DFT results

PBEsol predicts that the (0001) facet of Ta₂MoCo₉ in #166 (12.3 Å thick) has a mean distance to the closest neighbouring atom of 2.447 Å, a slab thickness between the outermost nuclei of 10.20 Å and a separation of the closest pair of atoms of 2.405 Å.

PBE+D3(BJ) predicts that a 2D slab of CuAlAsI in #160 (2-layer stack) has an energy of cleavage of 0.54 J/m^2.

PET-OMat-S (machine-learned potential) gives ordered HgS₀.₄Se₀.₄Te₀.₂ in #44 a G_Hill of 13.76 GPa, a Young's modulus (Voigt–Reuss–Hill average) of 37.18 GPa, a ν_VRH of 0.351, a speed of sound (longitudinal, polycrystalline) of 2.848 km/s, a polycrystalline shear wave velocity of 1.364 km/s and a Debye characteristic temperature from elastic data of 146.4 K.

PBE gives the (11-20) facet of iron palladium in #166 (8.1 Å thick) a work function of 4.44 eV.

r2SCAN gives the Va_Mo⁰ defect (site 1 of 2) in TaWMo₂N₄ in #10 (32-atom supercell, referenced to the pure elements) an E_form of 0.22 eV.

HSE06 gives GST-124 in #160 a calculated band gap of 0.42 eV.

HSE06@PBE gives a 2D slab of MoSSe in #186 (3-layer stack) (remark: doubtful) an electron affinity χ of 5.27 eV.

PBEsol gives ZrNb₃C₂N₂ in #156 a density of states N(E) averaged over approximately EF ± 0.4 eV of 0.365 states/eV per atom.

PBE predicts that cubic zirconium oxide sulfide has a speed of sound (longitudinal, polycrystalline) of 6.417 km/s, a polycrystalline shear wave velocity of 3.276 km/s and a Debye characteristic temperature from elastic data of 435.6 K.

PBE gives FeNiB in #38 a lattice parameter a of 4.220 Å, a unit cell dimension b of 7.104 Å and a cell length c of 7.133 Å.

r2SCAN predicts that MgSiTe3 in R3m has a density of states N(E) averaged over approximately EF ± 0.4 eV of 0.473 states/eV per atom.

SevenNet-l3i5 (machine-learned potential) predicts that ordered Mg₀.₂₅Cd₀.₂₅Zn₀.₅O in #6 has a G_Hill of 34.04 GPa, a Young's modulus (Voigt–Reuss–Hill average) of 92.86 GPa, a ν_VRH of 0.364, a speed of sound (longitudinal, polycrystalline) of 5.571 km/s, a polycrystalline shear wave velocity of 2.577 km/s and a Debye characteristic temperature from elastic data of 363.6 K.

PBE predicts that GaAlNP in P3m1 has a calculated ε(lowest unoccupied) − ε(highest occupied) of 0.000 eV.

PBE gives the (010) facet of Ti₂CrN₃ in #71 (8.4 Å thick) a work function of 3.37 eV.

rVV10 predicts that the Va_Ge⁰ defect (site 2 of 4) in ordered Sn₀.₂Ge₀.₈S₀.₂Te₀.₈ in #8 (30-atom supercell) has a mean radial displacement of the defect's first coordination shell (positive outward) of 0.051 Å and a maximum change in position of a host atom of 0.167 Å.

HSE06 gives the (11-20) facet of ordered CdS₀.₅Se₀.₅ in #156 (8.4 Å thick) a calculated direct gap Eg,dir of 2.716 eV.

r2SCAN gives the Va_Lu⁰ defect in Lu₂CdS₄ in #227 (28-atom supercell) (remark: doubtful: the moment doesn't fit the electron count, so bands are partly filled on this k-mesh) a M_tot per cell of 2.65 μB and a maximum spin magnetic moment on a single atom of 0.330 μB.

PBE gives the Va_Cd⁰ defect in ordered Cd₀.₅Mg₀.₅S in #156 (36-atom supercell, referenced to the pure elements) an E_form of 4.23 eV.

PW91 gives the (110) facet of tetrataenite (FeNi) (7.0 Å thick) a density of states N(E) averaged over approximately EF ± 0.2 eV of 1.044 states/eV per atom, a spin polarization near EF of -65.82 % and a maximum spin magnetic moment on a single atom of 2.901 μB.

PBEsol gives the Va_Ta⁰ defect (site 1 of 2) in TaMoN₂ in #156 (32-atom supercell, referenced to the pure elements) (remark: doubtful: it includes the strain energy of another functional's geometry) an E_form of 4.03 eV.

PBEsol predicts that the (11-20) surface of TaMoCN in P-6m2 (9.0 Å film) has a work function of 3.60 eV.

LDA gives the N_O defect in rh-indium sesquioxide (16.7% N doping) a M_tot per cell of 1 μB and a maximum spin magnetic moment on a single atom of 0.277 μB.

vdW-DF-C09 predicts that rubidium auride in #221 has a formation enthalpy of -0.18 eV atom⁻¹.

PBEsol predicts that Ti₃InN₄ in #221 has a lattice parameter a of 4.337 Å.